Pt2Cu3Al5 in P4/mmm, No. 123, -0.75% (001) biaxial strain; revPBE; calculated bandgap: 0.00 eV
ordered Ga0.5Al0.5N in P3m1, No. 156, +1.6% (0001) biaxial strain; DFT (LDA); electron effective mass m*: 0.25 m_e
TaMoN2 in Imm2, No. 44; MACE-MPA-0 (machine-learned potential) (remark: without LO-TO splitting); highest optical phonon frequency at Γ: 530 1/cm
Ti2Ru4IrAl3 in P4mm, -0.8% biaxial strain in the (001) plane; DFT-PBEsol; average volume per atom: 13.5 Å³ per atom
WMoTe4 in P-6m2, +3% biaxial strain in the (0001) plane; GW (G₀W₀@LDA); calculated bandgap: 0.73 eV
Cu6GaPb in Pmm2, No. 25; LDA (VWN); DOS within ~0.2 eV of EF: 0.290 states/eV per atom
Cd2LaTaN4 in I-4m2, No. 119, external pressure of 6 GPa; DFT-PBEsol; average volume per atom: 13.5 Å³ per atom
Co4GaGe3 in Pmc21, at 1.5 GPa; DFT-PBE; longest Ga–X distance (X = first-shell neighbor): 2.960 Å; relative volume variation: -1.024 %